Simulation summary

1. a free-standing (-111) film of 8 cation layers cut from monoclinic (P21/c) ZrO2, with 4 H2O taken up on each face per 44 Å² cell: r2SCAN+rVV10 (remark: not checked against measurements) surface stress along the 6.76 Å cell edge (tensile positive) 1.25 N/m, surface stress τ transverse to the 6.76 Å unit-cell edge (τ > 0 tensile) 1.64 N/m, magnitude of the surface stress f_xy (x along the 6.76 Å cell edge) 0.08 N/m